Computed values

* HgV2O6 (Ccce): r²SCAN+rVV10 theoretical density 5.86 g cm⁻³, energy above the lowest-energy combination of other phases 157 meV/atom, crystal binding energy relative to isolated atoms 5.02 eV per atom
* CuZnAl (F-43m): r²SCAN theoretical density 5.57 g cm⁻³, crystal binding energy relative to isolated atoms 3.04 eV per atom, density of states at the Fermi level 0.319 per eV per atom
* Ag2Te (I4132): r²SCAN+rVV10 theoretical density 8.16 g cm⁻³, energy above the lowest-energy combination of other phases 27 meV/atom, crystal binding energy relative to isolated atoms 2.98 eV per atom [observed: Ag2Te (P21/c): density 8.318 g/cm³, cohesive energy 2.82 eV per atom (heats of formation)]
* GaSnI3 (R-3): r²SCAN+rVV10 theoretical density 4.72 g cm⁻³, energy above the lowest-energy combination of other phases 85 meV/atom, crystal binding energy relative to isolated atoms 2.56 eV per atom
* CsNaPtTe3 (P21/m): r²SCAN+rVV10 theoretical density 5.43 g cm⁻³, energy above the lowest-energy combination of other phases 99 meV/atom, crystal binding energy relative to isolated atoms 3.33 eV per atom
* Ti2OsAl (Pmma): r²SCAN theoretical density 8.58 g cm⁻³, density of states at the Fermi level 0.604 per eV per atom
* Zr7RhCdIn (P4/mmm): r²SCAN theoretical density 7.56 g cm⁻³, energy above the lowest-energy combination of other phases 42 meV/atom, crystal binding energy relative to isolated atoms 5.16 eV per atom, density of states at the Fermi level 0.82 per eV per atom
* Lu6Hf3N10 (C2/m): r²SCAN theoretical density 11.40 g cm⁻³, energy above the lowest-energy combination of other phases 42 meV/atom, crystal binding energy relative to isolated atoms 6.85 eV per atom
* Ta11Ru6Hg2 (I4/mmm): r²SCAN theoretical density 15.42 g cm⁻³, energy above the lowest-energy combination of other phases 50 meV/atom, crystal binding energy relative to isolated atoms 6.88 eV per atom, density of states at the Fermi level 0.30 per eV per atom
* Sc2Co5NiB (I4mm): r²SCAN theoretical density 7.16 g cm⁻³, crystal binding energy relative to isolated atoms 4.97 eV per atom, density of states at the Fermi level 0.614 per eV per atom
* Ru10Ir17 (F-43m): GGA-PBEsol theoretical density 19.08 g cm⁻³, energy above the lowest-energy combination of other phases 32 meV/atom, density of states at the Fermi level 0.98 per eV per atom
* Ti2AuC MAX phase: GGA-PBEsol theoretical density 9.37 g cm⁻³, energy above the lowest-energy combination of other phases 40 meV/atom, density of states at the Fermi level 0.89 per eV per atom
* La3Ni2Cu9 (Immm): r²SCAN theoretical density 7.96 g cm⁻³, energy above the lowest-energy combination of other phases 48 meV/atom, crystal binding energy relative to isolated atoms 4.15 eV per atom, density of states at the Fermi level 0.40 per eV per atom
* Rb2Cu3O4 (R-3m): r²SCAN+U+rVV10 theoretical density 4.84 g cm⁻³
* FeCoAlSi (F-43m): r²SCAN theoretical density 6.60 g cm⁻³, energy above the lowest-energy combination of other phases 20 meV/atom, crystal binding energy relative to isolated atoms 4.81 eV per atom, density of states at the Fermi level 0.21 per eV per atom
* Cr4AlB5 (Cmcm): r²SCAN theoretical density 5.57 g cm⁻³, energy above the lowest-energy combination of other phases 3 meV/atom, crystal binding energy relative to isolated atoms 5.24 eV per atom, density of states at the Fermi level 0.28 per eV per atom
* Y3Ge5Br (Pmmn): GGA-PBEsol theoretical density 6.16 g cm⁻³, energy above the lowest-energy combination of other phases 39 meV/atom, density of states at the Fermi level 0.34 per eV per atom
* Y2GaHf3N3 (Cmcm): r²SCAN theoretical density 9.73 g cm⁻³, energy above the lowest-energy combination of other phases -6 meV/atom, crystal binding energy relative to isolated atoms 6.46 eV per atom, density of states at the Fermi level 0.27 per eV per atom
* NaBa2Sm3Ag2O10 (Amm2): r²SCAN theoretical density 7.10 g cm⁻³, energy above the lowest-energy combination of other phases 16 meV/atom
* KAg23Ni7InF48 (P1): r²SCAN+U theoretical density 6.04 g cm⁻³, energy above the lowest-energy combination of other phases 19 meV/atom, density of states at the Fermi level 0.19 per eV per atom
* Sn5O6 (P21): r²SCAN theoretical density 5.58 g cm⁻³, energy above the lowest-energy combination of other phases 33 meV/atom, crystal binding energy relative to isolated atoms 4.53 eV per atom
* MgPd2Ga (P4/mmm): r²SCAN theoretical density 8.43 g cm⁻³, energy above the lowest-energy combination of other phases 27 meV/atom, crystal binding energy relative to isolated atoms 3.87 eV per atom, density of states at the Fermi level 0.36 per eV per atom
* CdAl4As4Te (I-4): r²SCAN+rVV10 theoretical density 4.33 g cm⁻³, energy above the lowest-energy combination of other phases 79 meV/atom, crystal binding energy relative to isolated atoms 3.62 eV per atom
* Sr7Ru2O12 (P21212): r²SCAN theoretical density 5.30 g cm⁻³, energy above the lowest-energy combination of other phases 73 meV/atom, crystal binding energy relative to isolated atoms 5.26 eV per atom